Simulation summary

| formula | space group | system | method | Seebeck coefficient at 300 K and an electron concentration of 10²⁰ cm⁻³ in the constant relaxation time approximation [μV/K] | S (p-type, 10²⁰ cm⁻³, 300 K, constant τ) [μV/K] |
|---|---|---|---|---|---|
| yttrium copper sulfide (YCu3S3) | R-3, No. 148 | temperature: 300, doping: 20 | a constant relaxation time in r²SCAN with spin-orbit coupling | -199 | 154 |
| dysprosium copper sulfide (DyCu3S3) | R-3, No. 148 | temperature: 300, doping: 20 | a constant relaxation time in r²SCAN | -192 | 141 |